Calculated properties

We ran ωB97X-D3(BJ) on gaseous TMDSO⁺ (doublet, cation of: 1,1,3,3-tetramethyldisiloxane) and found that its shortest Si–O bond distance is 1.580 Å and its length of the longest Si–O bond is 1.718 Å.